Computed values

## trigonal InSbSn in P3m1, uniaxial strain ∥ [0001]: +1.5%
LAK results
mean atomic volume: 34.2 Å3/atom

## Nb3W3AlSn in R3
GGA-PBEsol results
mean atomic volume: 16.7 Å3/atom

## monoclinic Bi$_{6}$CaSr$_{3}$ in C2
MACE-MPA-0 (machine-learned potential) results
mean atomic volume: 36.1 Å3/atom

## tetragonal CuI$_{4}$Tl in I$\bar{4}$
GGA-PBEsol results
mean atomic volume: 37.9 Å3/atom